Relaxed structures from a DFT study of the gas-phase reaction Hf(MeCp)2(CH3)2 + Si(OH)(CH3)(OSiH3)2 → Hf(OSi(CH3)(OSiH3)2)(MeCp)(CH3)2 + MeCpH; second reactant: a molecular model of a silanol beside a methyl, surface modeled: a low-k organosilicate, MeCpH: 1-methylcyclopentadiene

They can include metastable forms and fragments. Learned potentials proposed many of the starting structures.

A free molecule (9 C, 22 H, 1 Hf, 3 O and 3 Si atoms, singlet), relaxed in ωB97X-D3(BJ):
38
pbc="F F F"
Hf -0.343 -1.32 -0.282
C -0.653 -3.399 0.461
H 0.331 -3.905 0.474
H -1.32 -3.993 -0.189
H -1.059 -3.453 1.486
C 0.689 -1.665 -2.229
H 1.013 -0.753 -2.757
H 0.065 -2.248 -2.929
H 1.598 -2.263 -2.025
C -1.605 0.588 -3.042
H -0.692 1.201 -3.045
H -2.429 1.209 -3.431
H -1.456 -0.252 -3.735
C -1.932 0.103 -1.657
C -2.638 -1.081 -1.32
H -2.971 -1.84 -2.03
C -2.815 -1.123 0.087
H -3.309 -1.915 0.647
C -2.209 0.036 0.634
H -2.141 0.295 1.691
C -1.66 0.786 -0.44
H -1.12 1.73 -0.355
C 2.623 -0.008 3.23
H 3.459 -0.625 2.865
H 2.005 -0.626 3.9
H 3.038 0.827 3.816
Si 1.618 0.62 1.819
O 1.032 -0.579 0.903
O 0.37 1.526 2.383
Si -0.068 3.098 2.237
H 0.765 3.961 3.112
H -1.493 3.214 2.635
H 0.08 3.558 0.83
O 2.527 1.601 0.862
Si 2.649 1.654 -0.775
H 1.296 1.658 -1.395
H 3.353 2.904 -1.145
H 3.399 0.481 -1.289

The products' complex (15 C, 30 H, 1 Hf, 3 O and 3 Si atoms, singlet), relaxed in ωB97X-D3(BJ):
52
pbc="F F F"
Hf 0.129 -0.643 -1.352
C 0.244 -2.829 -0.92
H -0.281 -3.173 -0.016
H -0.164 -3.395 -1.777
H 1.308 -3.119 -0.821
C 1.036 -0.643 -3.39
H 1.102 0.338 -3.888
H 2.066 -1.038 -3.301
H 0.487 -1.32 -4.071
C 1.148 -2.125 2.477
H 1.677 -1.576 1.68
H 1.064 -3.175 2.163
H 1.782 -2.084 3.378
C -0.201 -1.528 2.74
C -1.417 -2.081 2.526
H -1.598 -3.078 2.116
C -2.47 -1.142 2.949
H -3.543 -1.339 2.882
C -1.896 -0.018 3.426
H -2.41 0.863 3.816
C -0.401 -0.156 3.337
H 0.083 -0.075 4.327
C -2.661 -1.953 -3.089
H -2.606 -2.923 -2.573
H -3.696 -1.816 -3.442
H -2.01 -1.998 -3.975
C -2.262 -0.831 -2.171
C -2.294 -0.852 -0.753
H -2.598 -1.697 -0.136
C -1.842 0.405 -0.269
H -1.741 0.681 0.781
C -1.524 1.208 -1.391
H -1.133 2.226 -1.366
C -1.777 0.445 -2.563
H -1.621 0.776 -3.59
C 3.196 1.151 1.894
H 3.584 2.067 2.365
H 4.047 0.585 1.487
H 2.717 0.539 2.673
Si 1.997 1.573 0.557
O 1.474 0.265 -0.237
H 0.044 0.637 2.71
O 2.696 2.612 -0.504
Si 2.586 2.773 -2.133
H 1.172 2.627 -2.571
H 3.409 1.746 -2.818
H 3.069 4.127 -2.497
O 0.705 2.35 1.211
Si 0.002 3.82 1.062
H -1.394 3.71 1.555
H 0.733 4.834 1.864
H -0.016 4.254 -0.36

The reactants' complex (15 C, 30 H, 1 Hf, 3 O and 3 Si atoms, singlet), relaxed in ωB97X-D3(BJ):
52
pbc="F F F"
Hf 0.955 -1.062 0.971
C -1.114 -1.961 0.669
H -2.027 -1.354 0.545
H -1.195 -2.833 0
H -1.194 -2.364 1.699
C 1.513 -2.404 2.708
H 1.546 -3.462 2.396
H 2.506 -2.165 3.132
H 0.789 -2.331 3.539
C -1.585 0.069 3.251
H -2.42 -0.17 2.579
H -1.367 -0.822 3.86
H -1.919 0.868 3.933
C -0.373 0.513 2.481
C 0.963 0.5 2.95
H 1.291 0.121 3.916
C 1.801 1.047 1.945
H 2.879 1.176 2.014
C 0.976 1.42 0.851
H 1.312 1.868 -0.082
C -0.358 1.084 1.178
H -1.231 1.242 0.546
C 4.018 0.308 -0.36
H 3.56 1.305 -0.433
H 4.559 0.241 0.595
H 4.763 0.229 -1.169
C 3 -0.791 -0.494
C 3.08 -2.079 0.091
H 3.834 -2.403 0.809
C 2.013 -2.87 -0.411
H 1.796 -3.901 -0.133
C 1.27 -2.076 -1.312
H 0.39 -2.384 -1.872
C 1.856 -0.785 -1.345
H 1.505 0.056 -1.943
C -2.448 1.037 -4.173
H -1.707 0.616 -4.869
H -3.385 0.472 -4.288
H -2.637 2.083 -4.461
Si -1.837 0.938 -2.437
O -1.532 -0.625 -2.098
H -1.29 -0.895 -1.198
O -2.934 1.567 -1.389
Si -4.332 1.08 -0.684
H -4.034 0.315 0.554
H -5.125 2.284 -0.336
H -5.111 0.219 -1.613
O -0.485 1.844 -2.237
Si -0.21 3.446 -2.015
H -0.776 3.91 -0.724
H 1.261 3.651 -2.011
H -0.815 4.229 -3.125
